Simulation summary

Crystal	Symmetry	Theory	ΔHf [eV/atom]
ScSb2S4Br	#12	HSE06	-0.93
ZnMgGe2O6	#146	PBEsol	-1.98
Zn3Te2Cl2	I213	HSE06	-0.74
VWGe4	C2/m	BEEF-vdW	0.01